DFT results

Co3Hf3Ge2Si [P-6] by MACE-MPA-0 (machine-learned potential) => elastic stiffness constant C44 128.9 GPa, highest Gamma-point phonon wavenumber of the calculated cell 374.7 cm-1
SnSi3 [P3m1] by GFN1-xTB (tight binding) => elastic stiffness constant C44 22.23 GPa, Voigt-Reuss-Hill Poisson ratio ν_VRH 0.320, speed of sound (longitudinal, polycrystalline) 5.715 km s⁻¹, transverse sound velocity v_t of the polycrystalline aggregate 2.943 km s⁻¹, Debye temperature from elastic constants 339.6 K
Zn2NCl [P3m1] by PET-OMAD-S+D3(BJ) (machine-learned potential) => elastic stiffness constant C44 3.97 GPa, Voigt-Reuss-Hill Poisson ratio ν_VRH 0.380
Ga3PAsSb [P3m1] by MACE-MPA-0 (machine-learned potential) => elastic stiffness constant C44 27.57 GPa, Voigt-Reuss-Hill Poisson ratio ν_VRH 0.281, calculated Vickers hardness (empirical relation) 4.499 GPa, speed of sound (longitudinal, polycrystalline) 4.468 km s⁻¹, transverse sound velocity v_t of the polycrystalline aggregate 2.466 km s⁻¹, Debye temperature from elastic constants 281.0 K
Nb2Ta3Ti2C7 [R3m] by MACE-MPA-0 (machine-learned potential) => elastic stiffness constant C44 228.3 GPa, Voigt-Reuss-Hill Poisson ratio ν_VRH 0.242
Al4Ni3 [R-3m] by EAM (force field) (remark: doubtful: it relaxed to a cell whose proportions differ from the given one's by over 8%) => elastic stiffness constant C44 34.35 GPa, Voigt-Reuss-Hill Poisson ratio ν_VRH 0.301
NiCoFe [I4mm] by MEAM (force field) => elastic stiffness constant C44 84.81 GPa
Ni2Fe3 [R-3m] by MACE-MPA-0 (machine-learned potential) => elastic stiffness constant C44 52.52 GPa
In4Al4Te2Se3S3 [P3m1] by MACE-MPA-0+D3(BJ) (machine-learned potential) => elastic stiffness constant C44 11.75 GPa, highest Gamma-point phonon wavenumber of the calculated cell 360.2 cm-1, energy of mixing ΔE_mix (reference states: In8Te2Se3S3 and Al8Te2Se3S3, both in space group P3m1) 22.75 meV atom⁻¹, Voigt-Reuss-Hill Poisson ratio ν_VRH 0.274
ZrHfN2 [I41/amd] by PET-OMAD-S (machine-learned potential) => elastic stiffness constant C44 107.1 GPa, Voigt-Reuss-Hill Poisson ratio ν_VRH 0.260, speed of sound (longitudinal, polycrystalline) 6.484 km s⁻¹, transverse sound velocity v_t of the polycrystalline aggregate 3.693 km s⁻¹, Debye temperature from elastic constants 540.3 K
GaInSSe [R3m] by SevenNet-0+D3(BJ) (machine-learned potential) => elastic stiffness constant C44 5.47 GPa, Voigt-Reuss-Hill Poisson ratio ν_VRH 0.319
Au3PS3 [R3c] by PET-MAD-S 1.6 (machine-learned potential) => elastic stiffness constant C44 8.93 GPa, highest Gamma-point phonon wavenumber of the calculated cell 420.8 cm-1, Voigt-Reuss-Hill Poisson ratio ν_VRH 0.390, speed of sound (longitudinal, polycrystalline) 2.300 km s⁻¹, transverse sound velocity v_t of the polycrystalline aggregate 0.975 km s⁻¹, Debye temperature from elastic constants 117.3 K